compound  symmetry  system  functional  remark  result
amorphous Si4O5N2  -  one CH4 molecule, at one cell's lowest site, centred 2.53 Å from the nearest atom of the undisturbed glass, closest contact H to O 2.20 Å, at rest  r2SCAN+rVV10  a learned potential made the glass  rigid-host harmonic frequency ω of guest mode 13 (in descending order of frequency) 240 cm⁻¹; rigid-host harmonic frequency ω of guest mode 14 (in descending order of frequency) 170 cm⁻¹; rigid-host harmonic frequency ω of guest mode 15 (in descending order of frequency) 140 cm⁻¹
amorphous Al2O3 surface bearing 7.2 OH groups per nm²  -  reaction [C4H7O2]* + MoO2Cl2 → Cl* + [C4H7O2]MoO2Cl* at a full inhibitor layer of butanoic acid (bound by nPrCOOH + OH* → C4H7O2* + H2O; 4.5 per nm²), 1.11 nm² cell, gas at 10 Pa  transition-state theory on r2SCAN+rVV10  not checked against measurements; an unconfirmed saddle; in the adsorbed product the ligand only bridges to the surface; one patch of a glass that a learned potential made; the product can fall back, so it assumes a further step that takes 1 s; the slab has a lower form; with estimated vibrations  log10(net TOF / s⁻¹) at 250 °C, without competing reactions -18.2; log10(net TOF / s⁻¹) at 400 °C, without competing reactions -17.1; log10(net TOF / s⁻¹) at 550 °C, without competing reactions -16.4
amorphous InGaZnO4 quenched at 3 K/ps  -  O atom (bonded to 2 In, 1 Ga and 1 Zn; 3.77 Å from the defect) at an O vacancy holding one H (charge +1; as H on metal; the missing O was bonded to 1 In, 1 Ga and 2 Zn; nearest metals Zn at 1.7 Å, Zn at 1.8 Å, Ga at 2.1 Å, In at 3.0 Å and Zn at 3.2 Å)  HSE06 on r2SCAN geometries  such values missed their lab check; a learned potential made the glass; includes a lasting rearrangement of the glass  ¹⁷O quadrupolar coupling constant C_Q -1.50 MHz
amorphous In-Ga-Zn oxide (In:Ga:Zn = 5:1:3)  -  O atom (bonded to 3 In and 1 Ga; 3.39 Å from the defect) at an O vacancy holding two H (charge +2; as one H on metal and a hydroxyl; the missing O was bonded to 3 In and 1 Zn; nearest metals In at 2.1 Å, In at 2.1 Å, In at 2.6 Å, Zn at 2.7 Å and In at 3.6 Å)  r2SCAN  not checked against measurements; a learned potential made the glass; includes a lasting rearrangement of the glass; without the cell's charged background, about 0.2 eV higher per unit of positive charge; with the core hole its sign may differ  O 1s XPS binding energy shift (initial-state approximation) referenced to the mean of all O sites in the defect-free film -0.03 eV; initial-state ΔBE(O 1s) vs. the same atom without the defect -0.06 eV
Cl substituting for Sc at the coincidence interface of Al3Sc(111) with two sheets of graphene  -  one solute atom per 0.87 nm², matched at 3:16 surface cells, rotated by 30°, graphene strained by 1.8% and 1.8%  r2SCAN+rVV10  not checked against measurements; an idealized interface, with no sites tried inside the graphene  ΔEFS of a substitutional solute, bulk Al3Sc site to Al3Sc fracture surface (negative if bound) -3.23 eV
Si-doped orthorhombic Pbcn Hf0.5Zr0.5O2 with 18.8% of cation sites doped  -  stress-free, one quasi-random Hf13Zr13Si6O64 cell  PBEsol  not checked against measurements; the monoclinic phase is strongly distorted  energy referenced to the monoclinic P2_1/c phase 47.6 meV per formula unit
OH-terminated wurtzite ZnO(0001) with a bridging hydroxyl density of 5.6 nm⁻²  -  reaction O-H* + Hf(NMe2)4 → O-Hf(NMe2)3* + HNMe2 (Hf(NMe2)4 = tetrakis(dimethylamido)hafnium), 1.08 nm² cell  rev-vdW-DF2//r2SCAN+rVV10  not checked against measurements; the polar slab has an unscreened field  ΔE, separated reactants → adsorbed products -3.20 eV; reaction energy to the fully separated products, referenced to the separated reactants -2.45 eV; energy of the separated products relative to the separated reactants, with surface annealing -3.10 eV; energy cost of desorbing the volatile by-product 0.75 eV
SrZnSb2  Pnma  r2SCAN structure, axes b < c < a  r2SCAN with spin–orbit coupling  without dispersion, so weakly bound layers or chains may lie too far apart; its Fermi surface is small, so slight doping could change this greatly  resistivity–mean free path product for transport along a, constant-λ approximation 444 ×10⁻¹⁶ Ω m²; ρ₀λ product along b (constant mean free path approximation) 464 ×10⁻¹⁶ Ω m²; resistivity–mean free path product for transport along c, constant-λ approximation 517 ×10⁻¹⁶ Ω m²; ρ·λ (constant-MFP model, with ρ taken as 3/Tr σ) 473 ×10⁻¹⁶ Ω m²